First-principles data

Formula, Symmetry, System, Functional, Remark, Highest-frequency Γ mode without LO–TO splitting [cm-1]
silver zinc phosphate, I-4, -1.6% biaxial strain in the (001) plane, PBEsol, without LO-TO splitting, 990